DFT results

Formula, Symmetry, Case, Functional, Remark, ΔQ (0/-1) [amu^½ Å], Maximum ionic displacement between the 0 and -1 charge states [Å]
ordered Hf0.5Zr0.5O2, "Pc, monoclinic", "silicon–vacancy defect pair (Si_{Hf}–V_{O}), O position, neighbour shell 2 Hf + 1 Zr averaging 2.11 Å, spin moment 0 μB at q = 0, 1 μB at q = -1, metastable at q = -1", r2SCAN, it has rearranged away from the named sites, 2.01, 0.17